[DFT-HSE06] In2BiSb [I-42d]: calculated band gap with spin-orbit coupling = 0.00 eV
[DFT-r2SCAN] Sc5Ga2Sb [I4/mcm]: calculated band gap with spin-orbit coupling = 0.00 eV
[DFT-r2SCAN] La2IrGe2 [C2/m]: calculated band gap with spin-orbit coupling = 0.00 eV
[r²SCAN+rVV10] PtPb3Bi [P42/mnm]: calculated band gap with spin-orbit coupling = 0.00 eV